Computed values

When Mn5O6 (C2/m) is calculated with r²SCAN+U, the E_f is -1.99 eV/atom.
When BiVI5Br (P1) is calculated with r²SCAN+rVV10, the E_f is -0.65 eV/atom.
When Ni4Si7B2 (P-42m) is calculated with PBE, the E_f is -0.12 eV/atom.
When CrRuSb4 (P2/m) is calculated with r²SCAN+rVV10, the E_f is -0.16 eV/atom.
We ran r2SCAN on CaMnF6 (R-3) and found that its E_f is -3.29 eV/atom.
We ran r²SCAN+rVV10 on LiYSiSe4 (Pnma) and found that its E_f is -1.30 eV/atom.
We ran r2SCAN on Ta3WC3 (P2/m) (non-spin-polarized) and found that its E_f is -0.56 eV/atom.
We ran PBE on Mn3NiC (P-4m2) and found that its E_f is 0.05 eV/atom.